Computed values

NiPdGe(100) in No. 129, 5.4 Å film by r2SCAN -> workfunction 4.64 eV
Fe2P-type Pt2Ge(10-10), 11.8 Å film by PBE -> workfunction 4.97 eV
Ag2CuSn in Pmn21, (100) surface, 7.1 Å film by PBE -> workfunction 4.40 eV
MoTiN(11-20) in No. 156, 4.5 Å film by PBEsol -> workfunction 3.36 eV
MoTaS4, atomically thin sheet by PBEsol -> workfunction 5.98 eV
MoW2Nb3(11-20) in No. 156, 4.6 Å film by PBE -> workfunction 4.40 eV
Nb2CN(001) in No. 59, 12.5 Å film by r2SCAN -> workfunction 3.33 eV
Co, slab model of the (110) surface, about 9 Å thick, with Ir for the outermost Co by PBE -> workfunction 5.12 eV
BiMn(11-20) in No. 194, 6.3 Å film by PBEsol -> workfunction 4.17 eV
SnCuO2 in No. 99, atomically thin sheet, 2 layers by PBE+D3(BJ) (remark: doubtful) -> workfunction 4.91 eV
ZrTiNbN3 in Imm2, (010) surface, 4.4 Å film by r2SCAN -> workfunction 2.54 eV
Mo3B2(100) in No. 127, 12.0 Å film by LDA -> workfunction 4.74 eV